{"formula": "(11-2)-oriented zinc hexathiohypodiphosphate surface", "sg": "C2/m", "xc": "DFT-r2SCAN", "E_surf [J m-2]": 0.13}
{"formula": "(101)-oriented Pt4Ni20Ge22BAs surface", "sg": "P1", "case": "spin-paired calculation", "xc": "DFT-r2SCAN", "E_surf [J m-2]": 1.33}
{"formula": "(001)-oriented N3H12NaSn4F12 surface", "sg": "P1", "xc": "DFT-r2SCAN", "E_surf [J m-2]": 0.21}
{"formula": "(111)-oriented orthorhombic caesium lead bromide surface", "xc": "r²SCAN+rVV10", "E_surf [J m-2]": 0.26}
{"formula": "(30-1)-oriented iron thiochromite surface", "sg": "C2/m", "xc": "DFT-r2SCAN", "E_surf [J m-2]": 0.65}
{"formula": "(010)-oriented Ni3Mg10O16 surface", "sg": "Cm", "case": "spin-paired calculation", "xc": "DFT-r2SCAN", "E_surf [J m-2]": 2.20}
{"formula": "(010)-oriented Nb2Ta15Ti2Bi5O54 surface", "sg": "P1", "xc": "DFT-r2SCAN", "remark": "perhaps lowered by a distortion", "E_surf [J m-2]": 0.94}
{"formula": "Ba3Ge2Te6", "sg": "R-3c", "case": "(0001) surface", "xc": "DFT-r2SCAN", "E_surf [J m-2]": 0.24}
{"formula": "(100)-oriented YBiSc2B4O12 surface", "sg": "P1", "xc": "DFT-r2SCAN", "E_surf [J m-2]": 0.80}
{"formula": "(0001)-oriented Pd3Y5 surface", "sg": "P63/mcm", "xc": "DFT-r2SCAN", "E_surf [J m-2]": 0.98}
{"formula": "(0001)-oriented Ti5N6H2 surface", "sg": "R-3m", "xc": "DFT-r2SCAN", "E_surf [J m-2]": 0.10}
{"formula": "(101)-oriented Mo3NaO2N2 surface", "sg": "P21/m", "xc": "DFT-PBEsol", "remark": "perhaps lowered by a distortion", "E_surf [J m-2]": 2.37}
{"formula": "(11-2)-oriented Na3BN2 surface", "sg": "P21/c", "xc": "DFT-r2SCAN", "E_surf [J m-2]": 0.63}
{"formula": "(320)-oriented ordered In0.5Al0.5As surface", "sg": "Pna21", "xc": "DFT-r2SCAN", "E_surf [J m-2]": 0.64}
{"formula": "(02-1)-oriented Hf6Ge11 surface", "sg": "P1", "xc": "DFT-r2SCAN", "E_surf [J m-2]": 1.33}
{"formula": "(211)-oriented Ti3HfBa4O12 surface", "sg": "I4mm", "xc": "DFT-r2SCAN", "E_surf [J m-2]": 1.08}
{"formula": "(015)-oriented V3B4 surface", "sg": "Immm", "xc": "DFT-r2SCAN", "E_surf [J m-2]": 3.31}
{"formula": "(112)-oriented Ga2Zr surface", "sg": "Imma", "xc": "DFT-r2SCAN", "E_surf [J m-2]": 1.33}
{"formula": "(01-18)-oriented Pa4NdO10 surface", "sg": "R-3m", "xc": "DFT-r2SCAN", "E_surf [J m-2]": 1.02}
{"formula": "ZnAl4", "sg": "R-3m", "case": "(01-15) surface", "xc": "DFT-r2SCAN", "E_surf [J m-2]": 0.87}
{"formula": "(210)-oriented MgCs6Ge8 surface", "sg": "Pa-3", "xc": "DFT-r2SCAN", "E_surf [J m-2]": 0.27}
{"formula": "(0001)-oriented Hg6Zr6C5 surface", "sg": "P-3m1", "xc": "DFT-r2SCAN", "E_surf [J m-2]": 0.30}
{"formula": "(001)-oriented NaRbGe2O5 surface", "sg": "P21", "case": "same orientation, cut at a different position", "xc": "DFT-r2SCAN", "E_surf [J m-2]": 0.36}
{"formula": "(101)-oriented PtSbI surface", "sg": "P21/m", "xc": "r²SCAN+rVV10", "E_surf [J m-2]": 0.27}